Ti-doped t-ZrO2 (P42/nmc, 12.5% Ti on cation sites), fully relaxed Zr28Ti4O64 supercell, one special quasi-random structure; HSE06 (remark: not checked against measurements; the tetragonal cell is distorted, and is tetragonal only on average); theoretical band gap (counting any defect levels) 4.98 eV
planar-constrained layered hexagonal phase of AlN with 4.17% of the cations replaced by Ca and 4.17% of the anions by O, fully relaxed Al46Ca2N46O2 supercell, one special quasi-random structure; HSE06 on r2SCAN+rVV10 geometries (remark: this method missed its lab check); theoretical band gap (counting any defect levels) 4.43 eV
polar orthorhombic (Pca21) Hf0.5Zr0.5O2 with Sn on 6.25% of the cation sites and uncompensated vacancies on 1.56% of the O sites, stress-free, one quasi-random Hf15Zr15Sn2O63 cell, uniform polarization reversal with oxygen crossing the cation planes, through Pbcm; HSE06 on r2SCAN+rVV10 geometries; theoretical band gap (at the transition state) 3.80 eV
wurtzite AlN with Y on 16.7% of the cation sites, (0001) film at 0% biaxial strain, one quasi-random Al40Y8N48 cell; HSE06 on r2SCAN+rVV10 geometries (remark: this method missed its lab check); theoretical band gap (counting any defect levels) 4.65 eV
wurtzite AlN with Gd on 41.7% of the cation sites, stress-free, one quasi-random Al28Gd20N48 cell; LDA (remark: the same calculation in HSE06 missed its lab check; 4f levels left out); theoretical band gap (counting any defect levels) 2.29 eV
polar orthorhombic (space group No. 29) ZrO2 co-substituted with La (6.25% of cation sites) and Ce (3.12% of cation sites) plus compensating O-site vacancies (1.56% of O sites), fully relaxed Zr29La2CeO63 supercell, one special quasi-random structure; LDA (remark: not checked against measurements); theoretical band gap (counting any defect levels) 2.14 eV
HfO2 (T phase, P42/nmc symmetry), lattice-matched to the polar phase's (101) plane under +2% biaxial strain, in its own preferred orientation by energy; HSE06 on r2SCAN+rVV10 geometries (remark: not checked against measurements; the tetragonal cell is distorted, and is tetragonal only on average); theoretical band gap 6.36 eV
Fe-doped wurtzite GaN with Fe on 8.33% of cation sites, fully relaxed Ga44Fe4N48 supercell, one special quasi-random structure; HSE06 (remark: this method missed its lab check); theoretical band gap (counting any defect levels) 2.86 eV
tetragonal (P42/nmc) ZrO2 with Yb on 12.5% of the cation sites and compensating vacancies on 3.12% of the O sites, stress-free, one quasi-random Zr28Yb4O62 cell; LDA (remark: not checked against measurements; 4f levels left out); theoretical band gap (counting any defect levels) 3.84 eV
a (001) superlattice of rutile TiO2 and SnO2, 2 and 1 cation planes in turn, stress-free, space group P21/c; PBEsol (remark: not checked against measurements; the rutile cell can't hold a distortion that may lower it); theoretical band gap 1.63 eV
Pca2₁ HfO2 with Ca on 6.25% and Mo on 6.25% of the cation sites, fully relaxed Hf28Ca2Mo2O64 supercell, one special quasi-random structure; HSE06 (remark: not checked against measurements); theoretical band gap (counting any defect levels) 3.40 eV
Pca21-phase HfO2 with W on 6.25% and vacancies on 3.12% of the cation sites, the vacancies compensating the dopant charge, all stresses relaxed to zero, one SQS model Hf29W2O64, homogeneous (not domain-wall) switching with polar and spacer layers swapped; HSE06 on r2SCAN+rVV10 geometries; theoretical band gap (at the transition state) 4.14 eV